Compound; Space group; System; Theory; Remark; Result
Mo (110), bare; -; "reaction MoO2Cl2 → MoOCl2* + O* at a full inhibitor layer of thiophene (bound by thiophene → C4H4S*; 2.6 per nm²), cell footprint 1.54 nm², gas pressure set to 10 Pa"; transition-state theory on rev-vdW-DF2//r²SCAN+rVV10; "not checked against measurements; with estimated vibrations"; "Arrhenius activation energy of the reaction from the adsorbed state (400 °C) 0.84 eV; log10 of the rate constant of the reaction from the adsorbed state in s⁻¹ (400 °C) 6.9; log10 of the reverse rate constant in s⁻¹ (400 °C) 12.6; log10 of the forward rate per site in s⁻¹, ignoring the reverse reaction (400 °C) 4.2"
gas-phase dissociation MoCl3(OtBu)⁺ → MoCl2(OtBu)⁺ + Cl; -; -; ωB97M-V//ωB97X-D3(BJ); not checked against measurements; dissociation energy at 0 K 3.21 eV
CaTl3; Pm-3m; r2SCAN structure; HSE06 + Boltzmann transport with a constant mean free path; the same calculation in r2SCAN missed its lab check; "apparent carrier density from the size of the mean Hall coefficient at 295 K 4.33 ×10²² cm⁻³; Hall mobility at 295 K per nm of mean free path 1.43 cm²/(V s)"
amorphous SiO2 with 4.1 OH per nm²; -; etch step (*O)3SiF + H2O(g) → (*O)2SiF(OH) + *OH (H2O breaking the Si-O back bond), at a site where one Si atom starts bonded to F at 1.58, O at 1.60, O at 1.61, O at 1.64 Å, 1.45 nm² cell; r²SCAN+rVV10; "not checked against measurements; one patch of a glass that a learned potential made; one site of one small amorphous model; the reference surface relaxed to a lower form; the surface is metastable, as it has a lower form"; "adsorption energy before reaction (negative if bound) -0.70 eV; reaction energy (from the separated reactants to the product) -1.38 eV; reaction energy (from the separated reactants to the product, at the best site found) -1.43 eV"
Sc- and Ta-codoped o-Hf0.5Zr0.5O2 (Pca2₁), Sc at 3.12% and Ta at 3.12% of the cation sublattice; -; cell and ions relaxed to zero stress, single Hf15Zr15ScTaO64 SQS cell, single-domain state, 1 along the long axis, 3 along P measured from the fluorite phase; DFT-LDA; not checked against measurements; "elastic constant C11 415 GPa; elastic constant C22 405 GPa; elastic constant C33 387 GPa; elastic constant C23 136 GPa; elastic constant C13 130 GPa; elastic constant C12 168 GPa"
isolated system of one neutral hafnium atom and one neutral bismuth atom; -; lowest-energy state found, with respect to the isolated atoms; scalar-relativistic ωB97M-V; not checked against measurements; "interaction energy (1 Å apart) 347.9 eV; interaction energy (1.1 Å apart) 225.3 eV"
*CH2CHCHCH2 + *O → *CH2CHCHCH + *OH on Rh(111); -; -; harmonic transition-state theory on rev-vdW-DF2; this method missed its lab check on barriers; "log10 of the forward rate constant in s⁻¹ (200 °C, per site at unit coverages) -0.1; log10 of the forward rate constant in s⁻¹ (300 °C, per site at unit coverages) 2.2; log10 of the forward rate constant in s⁻¹ (400 °C, per site at unit coverages) 3.9; log10 of the backward rate constant in s⁻¹ (300 °C, per site at unit coverages) 3.4"
rutile (TiO2); -; Mg_{Ti} defect, charge -1, spin 1/2, about Cs symmetry, nucleus: Ti with 6 O at 1.84 to 2.08 Å, 2.08 Å from the atom with the most spin; DD-PBE0 on HSE06 geometries; this charge is never the stable one; "isotropic ⁴⁷Ti hyperfine coupling a 3.07 MHz; axial ⁴⁷Ti hyperfine coupling b (A∥ = a + 2b) -0.17 MHz; quadrupole coupling eQVzz/h of ⁴⁷Ti -20.4 MHz; net spin on the atom (in its Voronoi cell) -0.020 electrons"
isolated system of one neutral nitrogen atom and one neutral sodium atom; -; lowest-energy state found, with respect to the isolated atoms; scalar-relativistic CCSD(T); not checked against measurements; "interaction energy (0.3 Å apart) 845.9 eV; interaction energy (0.35 Å apart) 592.4 eV; interaction energy (0.4 Å apart) 421.0 eV; interaction energy (0.45 Å apart) 303.7 eV; interaction energy (0.5 Å apart) 222.2 eV; interaction energy (0.6 Å apart) 124.0 eV"
bare amorphous Al2O3 substrate; -; "F atom (bonded to H, and to Al of the surface; donating an H bond to O) of intact adsorbed HF, coverage 0.90 × 10¹⁴ cm⁻²"; r²SCAN on r²SCAN+rVV10 geometries; "one small patch, and a learned potential made the glass; at best metastable, as a reacted form is lower"; "Bader charge of F (ground state) -0.84 e; Bader charge of F (with the core hole, counting its charge) -0.04 e; adsorbate's gain of Bader electrons with the core hole (which overstates the charge transfer) 0.19"
clean m-HfO2(-111); -; "N atom (in C2H6N; bonded to 2 C, and to Hf of the surface) of the adsorbed product of the step HfCp(NMe2)3 → Hf(C5H5)(NMe2)2* + NMe2*, coverage 0.76 × 10¹⁴ cm⁻²"; HSE06 ΔSCF on r²SCAN+rVV10 geometries; "not checked against measurements; the product may have lower forms"; core-level N 1s binding-energy shift (relative to N bonded to 2 C and Hf in gaseous HfCp(NMe2)3) -0.85 eV
NbSi2; P6222; randomly placed Nb vacancies, 5.8 per 100 lattice sites, or 17% of the Nb sites; GGA-PBEsol; -; "typical distance from Nb to the nearest Nb 3.19 Å; typical distance from Nb to the nearest Si 2.59 Å; typical distance from Si to the nearest Si 2.54 Å"
silicon monovacancy near the interface of SiO2 with the (110) face of silicon; -; 6.7 Å into the Si from interface 1, at a site bonded to 4 Si; r²SCAN; "one site in one model; one charge is only metastable; a nearby site is lower; a lower state of another sort isn't counted; the same calculation in HSE06 missed its lab check"; transition level above valence band of Si (+2/+1) -0.34 eV
single Hf atom on S-deficient freestanding monolayer 1T-SnS2, with a closest pair of S atoms removed from the top and bottom surfaces; -; -; RPBE on r²SCAN+rVV10 geometries; the same calculation in r2SCAN+rVV10 missed its lab check; "energy relative to the free atom (at the transition state for passing through) -5.43 eV; energy relative to an adatom on the pristine sheet (at the transition state for passing through) 0.56 eV"
perovskite-phase KNbO3; -; (001) epitaxial film at a biaxial misfit strain of -3%, P4mm phase; r²SCAN+rVV10; not checked against measurements; "effective coordination number of Nb 5.1; largest displacement of Nb from its ideal site 0.25 Å; largest displacement of O from its ideal site 0.01 Å"
polar o-ZrO2 with 3.12% of the cations replaced by Mg and 1.56% of the O sites left vacant as compensation; -; (111) thin film, in-plane biaxial strain -3%, one Zr31MgO63 quasirandom supercell, homogeneous ferroelectric switching along the polar/spacer layer-exchange path; HSE06 on r²SCAN+rVV10 geometries; not checked against measurements; switching barrier 27.0 meV per formula unit